{"compound": "TaO2", "space_group": "P21/c", "method": "r2SCAN", "formation energy per atom [eV per atom]": -2.86}
{"compound": "KCr2Si2O8", "space_group": "C2/m", "method": "r2SCAN", "formation energy per atom [eV per atom]": -2.55}
{"compound": "MgNi3B2", "space_group": "P6/mmm", "method": "r2SCAN", "formation energy per atom [eV per atom]": -0.31}
{"compound": "BaB2OF6", "space_group": "C2", "method": "PBE", "formation energy per atom [eV per atom]": -3.14}
{"compound": "FeCoPt2", "space_group": "Imm2", "method": "r2SCAN+rVV10", "formation energy per atom [eV per atom]": -0.27}
{"compound": "LiMnN2", "space_group": "I-42d", "method": "r2SCAN", "formation energy per atom [eV per atom]": -0.41}
{"compound": "MgMn7O8", "space_group": "P-42m", "method": "r2SCAN+U", "formation energy per atom [eV per atom]": -2.08}
{"compound": "V2Cl5F", "space_group": "Fdd2", "method": "r2SCAN", "formation energy per atom [eV per atom]": -1.89}
{"compound": "Li2PtBi", "space_group": "F-43m", "method": "r2SCAN", "formation energy per atom [eV per atom]": -0.56}
{"compound": "Na2W2O7", "space_group": "Cm", "method": "r2SCAN+U", "formation energy per atom [eV per atom]": -2.23, "experiment": "Na2W2O7 (Cmce): formation enthalpy = -574.8 kcal/mol (298 K)"}
{"compound": "SrY2Al2O7", "space_group": "I4/mmm", "method": "r2SCANh", "formation energy per atom [eV per atom]": -3.58}
{"compound": "Ta2MoC3", "space_group": "P-3m1", "method": "r2SCAN", "formation energy per atom [eV per atom]": -0.40}
{"compound": "Ca2FeClF6", "space_group": "P4/mmm", "method": "r2SCAN+U", "formation energy per atom [eV per atom]": -3.21}
{"compound": "Li11Bi2I5", "space_group": "R3m", "method": "r2SCAN+rVV10", "formation energy per atom [eV per atom]": -1.00}
{"compound": "FeAs2O7", "space_group": "C2", "method": "r2SCAN+U", "formation energy per atom [eV per atom]": -1.27}
{"compound": "RhRu2Sb3S3", "space_group": "Pc", "method": "PBE", "formation energy per atom [eV per atom]": -0.45}
{"compound": "Mo4PtB4", "space_group": "P-4m2", "method": "PBE", "formation energy per atom [eV per atom]": -0.44}
{"compound": "AuGaO2", "space_group": "P63/mmc", "method": "HSE06", "formation energy per atom [eV per atom]": -1.19}
{"compound": "InSeI", "space_group": "R3m", "method": "r2SCAN", "formation energy per atom [eV per atom]": -0.65}
{"compound": "Nb2CrAu2", "space_group": "I4/mmm", "method": "r2SCAN", "formation energy per atom [eV per atom]": -0.03}
{"compound": "LaAuIn", "space_group": "Pnma", "method": "r2SCAN", "formation energy per atom [eV per atom]": -0.83}
{"compound": "SrZnSn", "space_group": "P-6m2", "method": "r2SCAN", "formation energy per atom [eV per atom]": -0.58}
{"compound": "Sr2MnOsO6", "space_group": "P4/mnc", "method": "r2SCAN+rVV10", "formation energy per atom [eV per atom]": -2.39}
{"compound": "OsO2", "space_group": "P21/c", "method": "r2SCAN", "formation energy per atom [eV per atom]": -1.01, "experiment": "OsO2 (P42/mnm): formation enthalpy = -70.4 kcal/mol (298 K)"}